{"compound": "zinc- and silicon-codoped wurtzite AlN, with 12.5% and 12.5% of cation sites occupied, respectively", "system": "zero pressure, one Al36Zn6Si6N48 SQS, single-domain state", "method": "DFT (r2SCAN)", "remark": "the same calculation in r2SCAN+rVV10 missed its lab check", "d33 [pm/V]": 4.2, "d31 [pm/V]": -1.9, "d15 [pm/V]": -2.7, "film piezoelectric modulus d33,f under substrate clamping, along c [pm/V]": 3.20}
{"compound": "gas-phase ion-pair formation e⁻ + InCl(OMe) → In(OMe)⁺ + Cl⁻ + e⁻", "method": "r²SCAN-D4//ωB97X-D3(BJ)", "remark": "not checked against measurements", "Eth (thermochemical, 0 K) [eV]": 6.90}